Computed values

Formula & Symmetry & Method & Formation energy per atom [eV atom⁻¹] \\
\hline
Ac₂SeS₂ & Pnma & r2SCAN+D4 & -2.50 \\
Ta₂Ni₅S₁₀ & P2/m & GGA-PBE & -0.56 \\
LuFe4Hf3O12 & P1 & r2SCAN+U & -2.84 \\
Mn6AlB2 & I4/mcm & r²SCAN & -0.11 \\
CrPSe₃ & Cmc2₁ & r²SCAN & -0.45 \\
Ag₃Ca₅ & I4/mcm & r²SCAN & -0.26 \\
Sn₂Al₂Sr₃ & Immm & GGA-PBE & -0.52 \\
FeSiP₂O₈ & C2/m & r2SCAN+U & -2.46 \\